When the fragmentation of an isolated Pb(OH)3 molecule into Pb(OH)2⁻ and OH upon electron attachment is calculated with PBE0-D3(BJ)//ωB97X-D3(BJ) (remark: not checked against measurements), the thermodynamic threshold (T = 0 K) is 0.20 eV.
We ran r2SCAN+rVV10 on monoclinic (P21/c) ZrO2 with Er on 12.5% of the cation sites and compensating vacancies on 3.12% of the O sites (stress-free, one quasi-random Zr28Er4O62 cell) (remark: not checked against measurements; a more distorted form of the stress-free polar phase is lower) and found that its energy relative to the polar orthorhombic Pca2_1 phase is -30.4 meV per formula unit.
We ran r²SCAN on trigonal SrGe2 (relaxed using the r2SCAN functional) and found that its Fermi velocity averaged over the Fermi surface is 5.69 ×10⁵ m/s.
We ran r2SCAN+rVV10 on O-deficient Si-doped monoclinic HfO2 (P21/c), 3.12% of cations replaced by Si and 3.12% of O sites vacant without charge compensation (unstressed, disorder represented by a single Hf31SiO62 quasirandom cell) and found that its ⟨Z*⟩ of Si is 1.92 e, its ⟨Z*⟩ of Hf is 5.17 e and its ⟨Z*⟩ of O is -2.61 e.